Simulation summary

According to optB88-vdW, Hf3Zr3C4N2 in P321, No. 150 (remark: doubtful: it includes the strain energy of another functional's geometry) has an energy of mixing from HfZrN2 and HfZrC2 in the P-6m2 structure of 10.53 meV/atom.